{"formula": "GeSi₅C₆", "sg": "P3m1, no. 156", "case": "-3% [11-20] uniaxial strain", "xc": "GFN1-xTB (tight binding)", "directional harmonic mean hole mass ⟨1/m_h*⟩⁻¹ [mₑ]": 0.889, "strain energy [meV/atom]": 11.45, "applied uniaxial stress (σ > 0 for tension) [GPa]": -10.74}